DFT results

Cl substituting for Si at the coincidence interface of C54 TiSi2(001) with bcc Ta(110), one solute atom per 1.18 nm², matched at 6:15 surface cells, rotated by 10.7°, Ta strained by 1.6% and 0.2%, with a the shortest axis and c the longest
functional: PBEsol
remark: the same calculation in r2SCAN missed its lab check; an idealized interface, with no sites tried inside the Ta; the conductor would break within itself first
Rice-Wang change in the work of separation per solute atom (negative if embrittling) (solute on the Ta fracture surface): -2.94 eV

Mn_Al substitutional defect at the coincidence-site interface of Al₃Sc(111) and N-terminated WC-structured TaN(0001), solute coverage 1 atom per 0.87 nm², 1:4 coincidence cell, 0° rotation, TaN strained -1.6% and -1.6%
functional: PBEsol
remark: the same calculation in r2SCAN missed its lab check; an idealized interface, with no sites tried inside the TaN; the conductor would break within itself first; the fracture surfaces are metastable
Rice-Wang change in the work of separation per solute atom (negative if embrittling) (solute on the Al3Sc fracture surface): 0.44 eV

Ta substituting for Al at the Σ5 (310)[001] symmetric tilt grain boundary in L1_2-Al₃Sc, one solute per 1.06 nm² of boundary area
functional: RPBE
remark: not checked against measurements
Rice-Wang change in the work of separation per solute atom (negative if embrittling) (solute left where the cleavage finds it): 0.98 eV

platinum impurity at the CSL Σ3 (112)[11̄0] symmetric tilt boundary in face-centred cubic copper, one solute per 0.63 nm² of boundary area
functional: PBEsol
remark: only its sign in r2SCAN was checked against measurements
Rice-Wang change in the work of separation per solute atom (negative if embrittling) (solute at its most stable site on either fracture surface): 0.02 eV

interstitial C at the coincidence interface of NiAl(110) with N-terminated wurtzite AlN(0001̄), solute coverage 1 atom per 0.93 nm², 8:11 coincidence cell, 12.4° rotation, AlN strained 3.7% and -2.7%
functional: r²SCAN
remark: this method missed its lab check; an idealized interface, with no sites tried inside the AlN; the conductor would break within itself first
Rice-Wang change in the work of separation per solute atom (negative if embrittling) (solute on the NiAl fracture surface): 0.04 eV
change in the work of separation per area (solute on the NiAl fracture surface): 0.01 J/m²

Na at the Cu/β-Si₃N₄ coincidence phase boundary, (111) plane of Cu against (0001) plane of β-Si₃N₄, solute coverage 1 atom per 0.50 nm², 9:1 coincidence cell, 0° rotation, Si₃N₄ strained -0.3% and -0.3%
functional: r²SCAN
remark: this method missed its lab check; an idealized interface, with no sites tried inside the Si3N4; may not be fully relaxed; the conductor would break within itself first; the fracture surfaces are metastable; includes a transfer of charge that parted faces wouldn't have
Rice-Wang change in the work of separation per solute atom (negative if embrittling) (solute on the Si3N4 fracture surface): -2.23 eV
change in the work of separation per area (solute on the Si3N4 fracture surface): -0.72 J/m²

Zr occupying an Al site at the coincidence-site-lattice Σ5 (310)[001] symmetric tilt boundary in θ-CuAl₂, one solute per 0.91 nm² of boundary area
functional: RPBE
remark: not checked against measurements
Rice-Wang change in the work of separation per solute atom (negative if embrittling) (solute left where the cleavage finds it): 0.67 eV

Sb substituting for Si at the coincidence interface of Si-terminated CoSi2(111) with two sheets of graphene, one solute atom per 1.10 nm², matched at 3:7 surface cells, rotated by 10.9°, graphene strained by 0.1% and 0.1%
functional: r²SCAN+rVV10
remark: the same calculation in r2SCAN missed its lab check; an idealized interface, with no sites tried inside the graphene
Rice-Wang change in the work of separation per solute atom (negative if embrittling) (solute on the CoSi2 fracture surface): -0.17 eV
change in the work of separation per area (solute on the CoSi2 fracture surface): -0.02 J/m²

palladium at the coincidence-lattice interface between Cu(111) and the C-terminated (1̄1̄1̄) face of cubic 3C-SiC, solute coverage 1 atom per 0.72 nm², 13:9 coincidence cell, 13.9° rotation, SiC strained -1.4% and -1.4%
functional: r²SCAN
remark: this method missed its lab check; an idealized interface, with no sites tried inside the SiC; includes a transfer of charge that parted faces wouldn't have
Rice-Wang change in the work of separation per solute atom (negative if embrittling) (solute on the SiC fracture surface): 0.89 eV
change in the work of separation per area (solute on the SiC fracture surface): 0.20 J/m²

Mn substituting for Ti at the (131) twin boundary in C54 TiSi2, one solute atom per 0.73 nm², with a the shortest axis and c the longest
functional: RPBE
remark: not checked against measurements
Rice-Wang change in the work of separation per solute atom (negative if embrittling) (solute left where the cleavage finds it): -0.26 eV

V at the Cu(111)/TiN(111) coincidence interface with N-terminated TiN, solute coverage 1 atom per 0.66 nm², 4:3 coincidence cell, 30° rotation, TiN strained -2.4% and -2.4%
functional: PBEsol
remark: the same calculation in r2SCAN missed its lab check; an idealized interface, with no sites tried inside the TiN; the two sides sheared, so it depends on the coverage
Rice-Wang change in the work of separation per solute atom (negative if embrittling) (solute on the Cu fracture surface): 2.49 eV

Pt solute atom at the [11̄0]-axis Σ3 symmetric tilt CSL boundary on the (111) plane of bcc Mo, one solute per 0.69 nm² of boundary area
functional: r²SCAN
remark: only its sign was checked against measurements
Rice-Wang change in the work of separation per solute atom (negative if embrittling) (solute at its most stable site on either fracture surface): 0.11 eV
change in the work of separation per area (solute at its most stable site on either fracture surface): 0.03 J/m²

Ru substituting for Ti at the coincidence interface of C54 TiSi2(001) with Ti-terminated TiN(111), one solute atom per 1.38 nm², matched at 7:19 surface cells, rotated by 4.2°, TiN strained by -3.1% and -3.6%, with a the shortest axis and c the longest
functional: PBEsol
remark: the same calculation in r2SCAN missed its lab check; an idealized interface, with no sites tried inside the TiN; the host has moments that may be an artifact; the interface was relaxed in a higher electronic state; the conductor would break within itself first
Rice-Wang change in the work of separation per solute atom (negative if embrittling) (solute on the TiSi2 fracture surface): 0.19 eV

Cl at the coincidence interface of Mo(110) with two sheets of graphene, area per solute 1.12 nm², commensurate at 16:22 surface cells, twist angle of 6.2°, in-plane strains of -0.1% and -2.6% in the graphene
functional: r²SCAN+rVV10
remark: the same calculation in r2SCAN missed its lab check; an idealized interface, with no sites tried inside the graphene; a lower, rearranged form isn't counted
Rice-Wang change in the work of separation per solute atom (negative if embrittling) (solute on the Mo fracture surface): -2.76 eV
change in the work of separation per area (solute on the Mo fracture surface): -0.40 J/m²

interstitial F atom at the Σ5 (210)[001] symmetric tilt boundary of fluorite-structured NiSi₂, one solute per 1.30 nm² of boundary area
functional: r²SCAN
remark: not checked against measurements; it's nearly two separate defects in one place; the cut leaves faces that lie above the crystal's plain ones; a host atom has crossed to the other face
Rice-Wang change in the work of separation per solute atom (negative if embrittling) (solute left where the cleavage finds it): -0.57 eV
change in the work of separation per area (solute left where the cleavage finds it): -0.07 J/m²
free-surface segregation energy from an interstitial site in bulk NiSi2 (negative if bound) (solute left where the cleavage finds it): -2.90 eV

Ag-doped Ir Σ5 (310)[001] symmetric tilt grain boundary (fcc), one solute per 0.94 nm² of boundary area
functional: RPBE
remark: only its sign in r2SCAN was checked against measurements
Rice-Wang change in the work of separation per solute atom (negative if embrittling) (solute at its most stable site on either fracture surface): -1.27 eV

Co at the coincidence interface of Ru(0001) with Ti(0001), one solute atom per 1.01 nm², matched at 16:13 surface cells, rotated by 13.9°, Ti strained by 2.2% and 2.2%
functional: RPBE
remark: the same calculation in r2SCAN missed its lab check; an idealized interface, with no sites tried inside the Ti; the conductor would break within itself first
Rice-Wang change in the work of separation per solute atom (negative if embrittling) (solute on the Ti fracture surface): 0.05 eV

Sn at the Mo/β-Si₃N₄ coincidence phase boundary, (110) plane of Mo against (0001) plane of β-Si₃N₄, solute coverage 1 atom per 1.05 nm², 15:2 coincidence cell, 19.5° rotation, Si₃N₄ strained 3.6% and 1.5%
functional: r²SCAN
remark: this method missed its lab check; an idealized interface, with no sites tried inside the Si3N4; the fracture surfaces are metastable; the parted face has a broken bond, near which the guest sits; includes a transfer of charge that parted faces wouldn't have
Rice-Wang change in the work of separation per solute atom (negative if embrittling) (solute on the Si3N4 fracture surface): -1.41 eV
change in the work of separation per area (solute on the Si3N4 fracture surface): -0.21 J/m²

Ag at the Mo(110)/TaN(0001) coincidence interface with N-terminated WC-type TaN, solute coverage 1 atom per 1.05 nm², 15:14 coincidence cell, 0.4° rotation, TaN strained 1.4% and -0.7%
functional: r²SCAN
remark: this method missed its lab check; an idealized interface, with no sites tried inside the TaN; the fracture surfaces are metastable
Rice-Wang change in the work of separation per solute atom (negative if embrittling) (solute on the TaN fracture surface): -0.68 eV
change in the work of separation per area (solute on the TaN fracture surface): -0.10 J/m²

Si at the fcc Al Σ19(331)[11̄0] symmetric tilt grain boundary, one solute per 0.87 nm² of boundary area
functional: r²SCAN
remark: only its sign was checked against measurements
Rice-Wang change in the work of separation per solute atom (negative if embrittling) (solute at its most stable site on either fracture surface): -0.19 eV
change in the work of separation per area (solute at its most stable site on either fracture surface): -0.04 J/m²

Ti at a Ru site of the [11̄0] Σ9 (221) symmetric tilt grain boundary in RuAl with the CsCl structure, one solute per 0.80 nm² of boundary area
functional: PBEsol
remark: not checked against measurements; the fracture surfaces are metastable
Rice-Wang change in the work of separation per solute atom (negative if embrittling) (solute at its most stable site on either fracture surface): -0.74 eV

Ni at the coincidence interface of Cu(111) with N-terminated wurtzite AlN(000-1), one solute atom per 0.72 nm², matched at 13:9 surface cells, rotated by 13.9°, AlN strained by -2.2% and -2.2%
functional: RPBE
remark: the same calculation in r2SCAN missed its lab check; an idealized interface, with no sites tried inside the AlN; the cell's two interfaces act on each other across the thin layer; the conductor would break within itself first; the fracture surfaces are metastable; includes a transfer of charge that parted faces wouldn't have
Rice-Wang change in the work of separation per solute atom (negative if embrittling) (solute on the AlN fracture surface): -0.77 eV

Na at the coincidence interface of Mo(001) with TiN(001), one solute atom per 0.79 nm², matched at 8:9 surface cells, rotated by 45°, TiN strained by -0.7% and -0.7%
functional: r²SCAN
remark: this method missed its lab check; an idealized interface, with no sites tried inside the TiN
Rice-Wang change in the work of separation per solute atom (negative if embrittling) (solute on the Mo fracture surface): -2.33 eV
change in the work of separation per area (solute on the Mo fracture surface): -0.47 J/m²

Ge at the Rh/α-Al₂O₃ coincidence phase boundary, (111) plane of Rh against the Al-terminated (0001) plane of α-Al₂O₃, solute coverage 1 atom per 0.75 nm², 3:1 coincidence cell, 30° rotation, Al₂O₃ strained -2.2% and -2.2%
functional: RPBE
remark: the same calculation in r2SCAN missed its lab check; an idealized interface, with no sites tried inside the Al2O3; the cell's two interfaces act on each other across the thin layer
Rice-Wang change in the work of separation per solute atom (negative if embrittling) (solute on the Rh fracture surface): -0.52 eV

carbon solute at the Σ11[11̄0](113) symmetrical tilt grain boundary in face-centered cubic silver, one solute per 0.70 nm² of boundary area
functional: r²SCAN
remark: only its sign was checked against measurements
Rice-Wang change in the work of separation per solute atom (negative if embrittling) (solute at its most stable site on either fracture surface): 0.00 eV
change in the work of separation per area (solute at its most stable site on either fracture surface): 0.00 J/m²

Mo at the coincidence interface of Cu(111) with Ru(0001), one solute atom per 0.72 nm², matched at 13:12 surface cells, rotated by 16.1°, Ru strained by -2.7% and -2.7%
functional: RPBE
remark: the same calculation in r2SCAN missed its lab check; an idealized interface, with no sites tried inside the Ru; the conductor would break within itself first
Rice-Wang change in the work of separation per solute atom (negative if embrittling) (solute on the Ru fracture surface): 0.58 eV

Ti at the Ir(111)/TiN(111) coincidence interface with N-terminated TiN, solute coverage 1 atom per 1.02 nm², 16:13 coincidence cell, 13.9° rotation, TiN strained 0.8% and 0.8%
functional: r²SCAN
remark: this method missed its lab check; an idealized interface, with no sites tried inside the TiN
Rice-Wang change in the work of separation per solute atom (negative if embrittling) (solute on the Ir fracture surface): 0.45 eV
change in the work of separation per area (solute on the Ir fracture surface): 0.07 J/m²

Ag at the Ir/β-Si₃N₄ coincidence phase boundary, (111) plane of Ir against (0001) plane of β-Si₃N₄, solute coverage 1 atom per 1.60 nm², 25:3 coincidence cell, 30° rotation, Si₃N₄ strained 3.2% and 3.2%
functional: r²SCAN
remark: this method missed its lab check; an idealized interface, with no sites tried inside the Si3N4; the fracture surfaces are metastable
Rice-Wang change in the work of separation per solute atom (negative if embrittling) (solute on the Ir fracture surface): -0.05 eV
change in the work of separation per area (solute on the Ir fracture surface): -0.01 J/m²

Ar at the coincidence interface of Cu(111) with Ta-terminated trigonal Ta2N(0001), one solute atom per 0.72 nm², matched at 13:9 surface cells, rotated by 13.9°, Ta2N strained by -1.2% and -1.2%
functional: r²SCAN
remark: this method missed its lab check; an idealized interface, with no sites tried inside the Ta2N; the conductor would break within itself first
Rice-Wang change in the work of separation per solute atom (negative if embrittling) (solute on the Cu fracture surface): -5.69 eV
change in the work of separation per area (solute on the Cu fracture surface): -1.27 J/m²

W on Ni sites at the coincidence-matched bcc Ta(110)/NiAl(110) interface, 0.70 nm² of interface per solute atom, supercell with 2:3 surface cells, rotation angle 0°, in-plane strains in Ta of 0.1% and 0.1%
functional: r²SCAN
remark: this method missed its lab check; an idealized interface, with no sites tried inside the Ta; the conductor would break within itself first
Rice-Wang change in the work of separation per solute atom (negative if embrittling) (solute on the Ta fracture surface): 1.26 eV
change in the work of separation per area (solute on the Ta fracture surface): 0.29 J/m²

Mn substituting for Ni at the coincidence interface of NiAl(110) with Si-terminated 3C-SiC(111), one solute atom per 1.16 nm², matched at 10:14 surface cells, rotated by 10.9°, SiC strained by 1.4% and -0.6%
functional: RPBE
remark: the same calculation in r2SCAN missed its lab check; an idealized interface, with no sites tried inside the SiC; includes a transfer of charge that parted faces wouldn't have
Rice-Wang change in the work of separation per solute atom (negative if embrittling) (solute on the SiC fracture surface): 0.72 eV

W_Al substitutional defect at the coincidence-site interface of RuAl(110) and Ta-terminated WC-structured TaN(0001), solute coverage 1 atom per 1.51 nm², 6:10 coincidence cell, 24.7° rotation, TaN strained 1.6% and -0.5%
functional: PBEsol
remark: the same calculation in r2SCAN missed its lab check; an idealized interface, with no sites tried inside the TaN; the conductor would break within itself first
Rice-Wang change in the work of separation per solute atom (negative if embrittling) (solute on the RuAl fracture surface): -0.23 eV